DFT results

Formula & Case & Functional & Remark & Rising-edge energy at 0.25 Mb in the O K-edge absorption spectrum [eV] & Center of gravity of the O K-edge absorption from 528 to 548 eV [eV] & O K-edge absorption peak energy (single peak) [eV] \\
\hline
amorphous InGaZnO₄ with a low mass density of 4.75 g cm⁻³ & mean spectrum of 8 random O atoms, defect-free, quenched sample 3, 1 eV broadening, energy scale calibrated to ZnO's measured peak & r2SCAN with half a core hole & such values missed their lab check; a learned potential made the glass & 531.85 & 538.86 & 536.7 \\